DFT results

compound  system  method  remark  Sn 3d5/2 BE shift, initial-state part (reference: Sn bonded to 4 Cl in gas-phase SnCl4) [eV]
OH/H-terminated Si(100)-(2×1) (one of each per dimer, all OH on the same side of the dimer row)  Sn atom (bonded to 4 Cl, and to O of the surface) of intact adsorbed SnCl4, coverage = 0.85/nm2  r²SCAN ΔSCF on r²SCAN+rVV10 geometries  not checked against measurements; the surface is metastable, as it has a lower form; at best metastable, as a reacted form is lower  -0.87